Computed values

| crystal | space group | functional | remark | enthalpy of formation [eV/atom] | expt. |
|---|---|---|---|---|---|
| Zr6AlCrO2 | Amm2 | DFT-HSE06 | - | -1.10 | - |
| In2ZnMg6 | P-62m, No. 189 | mBEEF | doubtful: it includes the strain energy of another functional's geometry | -0.13 | - |
| Ag6Zn5Li3 | Amm2, No. 38 | revTPSS | doubtful: it includes the strain energy of another functional's geometry | -0.12 | - |
| RhSbS | P2_13, No. 198 | r2SCAN+rVV10 | doubtful: it includes the strain energy of another functional's geometry | -0.73 | - |
| ordered NbMo2.5W0.5 | Immm, No. 71 | MACE-MPA-0 (machine-learned potential) | - | -0.07 | - |
| Ni3CuSr4Ge2Si2 | Fmm2, No. 42 | DFT (LDA) | doubtful: it includes the strain energy of another functional's geometry | -0.48 | - |
| Hg2SiS4 | I-42m, No. 121 | PET-OMat-S (machine-learned potential) | - | -0.36 | - |
| SnSrO2 | Pmmn, No. 59 | DFT-HSE06 | - | -2.01 | - |
| Zr3Zn4In2 | C2/m | MACE-MPA-0 (machine-learned potential) | - | -0.28 | - |
| Ti3Sc | Cmcm, No. 63 | DFT-r2SCAN | - | 0.06 | - |
| ordered Cs0.2Rb0.8Br | I4/mmm, No. 139 | PET-OMat-S (machine-learned potential) | - | -1.88 | - |
| YLaSi2 | Amm2, No. 38 | rMS-RPBEl | - | -0.75 | - |
| Sc3O | R-3c, No. 167 | DFT-PBEsol | - | -1.53 | - |
| CdHgMgO3 | Cc | DFT-r2SCAN | - | -1.45 | - |
| RhNbAs | Pnma, No. 62 | PET-MAD-S 1.6 (machine-learned potential) | - | -0.69 | - |
| In2Ni2Mg3 | R-3m, No. 166 | PET-OMat-S (machine-learned potential) | - | -0.17 | - |
| Al2La3Mg | P4/mmm, No. 123 | PET-MAD-S 1.6 (machine-learned potential) | - | -0.29 | - |
| Zr2HfS2Te3Se | Cm, No. 8 | HSE06+D3(BJ) | - | -1.37 | - |
| La4Pd2Sn5 | C2/m | r2SCAN+SOC | doubtful: it includes the strain energy of another functional's geometry | -0.93 | - |
| A15 InNb3 | - | PET-MAD-S 1.6 (machine-learned potential) | - | -0.06 | - |
| Mo5Nb4Ti | P4/mmm, No. 123 | PET-MAD-S 1.6 (machine-learned potential) | - | -0.09 | - |
| Ta2Nb4MoC7 | R-3m | r2SCAN+D3(BJ) | doubtful: it includes the strain energy of another functional's geometry | -0.61 | - |
| ordered In0.6Ga0.4As0.2Sb0.8 | Imm2, No. 44 | DFT (LDA) | doubtful: it includes the strain energy of another functional's geometry | -0.10 | - |
| ordered Ba0.5Sr0.5CaZnN2 | Amm2, No. 38 | DFT-HSE06 | - | -0.49 | - |
| Al2Se3 | I41md | PBEsol+D3(BJ) | doubtful: it includes the strain energy of another functional's geometry | -0.70 | Al2Se3 (phase not stated): formation enthalpy -129 kcal/mol (298 K) |
| W2Zr | P6_3/mmc, No. 194 | r2SCAN+SOC | doubtful: it includes the strain energy of another functional's geometry | -0.09 | - |
| ZnCd5O6 | C2/m, No. 12 | r2SCAN+D3(BJ)-ATM | - | -1.30 | - |
| Hf4TeSe3H4I4 | R3m | vdW-DF | doubtful: it includes the strain energy of another functional's geometry | -0.97 | - |
| In8Y3Ca | R3m, No. 160 | BLYP | doubtful: it includes the strain energy of another functional's geometry | -0.21 | - |
| Sc6PAs5 | C2/m | r2SCAN+D3(BJ) | - | -1.66 | - |
| OsZrAs | P-62m, No. 189 | PET-OMAD-S (machine-learned potential) | - | -0.68 | - |
| MoTaSi | P-62m, No. 189 | r2SCAN+SOC | doubtful: it includes the strain energy of another functional's geometry | -0.57 | - |